Calculated properties

HSE06 gives Sr2(CN2)Br2 (space group No. 12) a calculated smallest direct gap of 5.68 eV. r2SCAN gives ordered Sr0.8Ca0.2Cl2 (space group No. 71) a calculated smallest direct gap of 5.82 eV. HSE06 gives InSbTe3 (space group No. 160) a calculated smallest direct gap of 0.87 eV. HSE06 predicts that RbNbF6 (space group No. 148) has a calculated smallest direct gap of 7.66 eV. HSE06 predicts that Ca8As5Br (space group No. 82) has a calculated smallest direct gap of 2.10 eV. HSE06 gives RbHTeO3 (space group No. 2) a calculated smallest direct gap of 4.72 eV. HSE06 predicts that K2AuP (space group Cmcm) has a calculated smallest direct gap of 1.49 eV. HSE06 predicts that MgMn2S4 (space group No. 141) has a calculated smallest direct gap of 1.04 eV. HSE06 gives InSiS3 (space group No. 148) a calculated smallest direct gap of 2.96 eV, a ρ of 3.23 g/cm3 and a decomposition energy ΔE_d (compound minus competing phases) of 43 meV/atom. HSE06 gives CaIrF6 (space group No. 148) a calculated smallest direct gap of 2.18 eV. HSE06 gives MgZrO3 (space group R-3) a calculated smallest direct gap of 6.34 eV, a ρ of 4.70 g/cm3 and a decomposition energy ΔE_d (compound minus competing phases) of 65 meV/atom. HSE06 predicts that Al2BiP (space group No. 122) has a calculated smallest direct gap of 1.45 eV. r2SCANh predicts that LiSiBO4 (space group No. 82) has a calculated smallest direct gap of 8.89 eV, a ρ of 2.79 g/cm3 and a decomposition energy ΔE_d (compound minus competing phases) of -7 meV/atom. HSE06 gives Bi2Ge3Se6 (space group R-3m) a calculated smallest direct gap of 0.64 eV and a calculated electronic band gap E_g with SOC included of 0.26 eV. HSE06 gives reedmergnerite (NaSi3BO8) a calculated smallest direct gap of 7.39 eV. HSE06 gives La3BiO6 (space group R-3) a calculated smallest direct gap of 3.97 eV. HSE06 gives NaIO3 (space group Pnma) a calculated smallest direct gap of 5.36 eV. HSE06 predicts that rutile SnO2 has a calculated smallest direct gap of 2.84 eV. In the lab, it shows a band gap of 3.6 eV (tetragonal). HSE06 gives Ba3ZnO4 (space group R-3c) a calculated smallest direct gap of 3.49 eV. HSE06 predicts that half-Heusler TiPtSn has a calculated smallest direct gap of 2.21 eV, a ρ of 10.24 g/cm3 and a decomposition energy ΔE_d (compound minus competing phases) of -257 meV/atom. HSE06 predicts that defect chalcopyrite HgGa2Te4 has a calculated smallest direct gap of 1.53 eV and a calculated electronic band gap E_g with SOC included of 1.22 eV. r2SCAN gives PrMnO4 (space group No. 141) (remark: 4f levels left out) a calculated smallest direct gap of 1.71 eV. HSE06 gives BaAlO(BO3) (space group P-6) a calculated smallest direct gap of 6.31 eV. HSE06 predicts that Rb6MgBr8 (space group No. 225) has a calculated smallest direct gap of 5.18 eV.